Calculations on F on S's site next to P on S's site in 2H-MoS2 (P63/mmc) (2H polytype, at the measured lattice, charge 0, atom: Mo with 1 F at 2.23 Å, 4 S at 2.37 to 2.40 Å and 1 P at 2.41 Å, 2.2 Å from the defect) with HSE06 ΔSCF on r2SCAN geometries (remark: such values missed their lab check, which had only other elements) yield a binding-energy shift of the Mo 3d photoemission peak from its position in the defect-free material of -0.04 eV.